Computed values

Crystal; Functional; Remark; Share of Sn atoms with coordination number 4 [%]; Share of Sn atoms with coordination number 5 [%]; Share of Sn atoms with coordination number 6 [%]
amorphous tin zinc oxide with Sn:Zn = 1:2; r2SCAN; "a learned potential made the glass; not checked against measurements"; 2; 23; 74